Computed values

1. K2Na2PdPtAs4 [C2/m, no. 12]: HSE mixing energy relative to KNaPdAs2 and KNaPtAs2 in the Cmcm structure -2.316 meV per atom